Compound & Space group & Theory & Wavelength (dip in reflectance) [nm] & Reflectance (dip in reflectance) [%] \\
\hline
MgPt$_6$In & #123 & r2SCAN & 660 & 57 \\
Sc$_7$Rh$_2$S$_2$ & #44 & r2SCAN & 470 & 33 \\
Y$_3$MgZn$_4$ & #166 & r2SCAN & 740 & 48 \\
Ba$_2$Au$_2$Al$_6$Si$_3$ & #107 & r2SCAN & 650 & 52 \\